DFT results

1. Ge2TeSe (R-3m), (10-14) surface: DFT (r2SCAN) E_surf 0.14 J/m^2
2. (221) AlY3O surface (No. 221): r2SCAN+rVV10 E_surf 1.41 J/m^2
3. (041) PtSi15C16 surface (No. 8): DFT (r2SCAN) (remark: may be polar) E_surf 2.36 J/m^2
4. (112) Pd6ZrY surface (No. 123): DFT (r2SCAN) E_surf 1.71 J/m^2